compound	space group	case	functional	remark	result
MgZnS2	P3m1	-	MACE-MPA-0 (machine-learned potential)	-	enthalpy of formation -1.11 eV per atom
B2 LiMg	-	-	DFT (r2SCAN)	-	bulk modulus 27 GPa
chalcopyrite silver aluminum selenide	#122	-	DFT (r2SCAN)	doubtful: it includes the strain energy of another functional's geometry	enthalpy of formation -0.74 eV per atom
N2 Sc1 Y1	#166	-	DFT (LDA)	-	V/N 12.4 A^3/atom
Cu1 Ru2	#164	-	DFT-PBEsol	-	V/N 13.0 A^3/atom
ordered Mo0.5W0.5SSe0.75Te0.25	#6	1 + 1 superlattice	DFT (LDA)	doubtful	effective mass of electrons 0.69 m0
Mg1 Pb1 Se2	#186	-	DFT-PBEsol	-	directional harmonic mean hole mass ⟨1/m_h*⟩⁻¹ 0.525 m0
ordered Zr0.5Ti0.5Si	#31	-	DFT-PBE	-	enthalpy of formation -0.84 eV per atom